- Si6C (space group R3m, rhombohedral): HISS density of states within about 0.4 eV of the Fermi energy 0.014 states/eV per atom
- MgLa2Co2 (space group P4/mbm), Rh substituting for Co, 1 in 12: DFT-HSE06 (remark: doubtful: the cells may be in different spin or electronic states, so their differences needn't come from the stated change) substitution energy -12.17 eV